Simulation summary

| Compound | Symmetry | Theory | Remark | Average electron effective mass [m₀] |
|---|---|---|---|---|
| F6 Ge1 Li1 Rb1 | P312 | r²SCAN | - | 0.66 |
| Ag1 I2 Rb3 | Immm | LAK | doubtful | 0.80 |
| As8 Ge4 Mg3 Zn1 | P1 | GGA-PBEsol | - | 0.06 |
| K1 Na1 Rb1 Sb1 | F-43m | HSE06 | - | 0.12 |
| Ba4 Se3 Te1 | Pmmm | TASK | doubtful | 0.41 |
| NaLiGa2Te4 | I-4 | LDA | doubtful | 0.51 |
| O2 S1 Sr1 Zr1 | P4mm | GGA-PBEsol | - | 0.50 |
| Br4 Cs1 In1 Rb2 | P2/m | r²SCAN | - | 0.64 |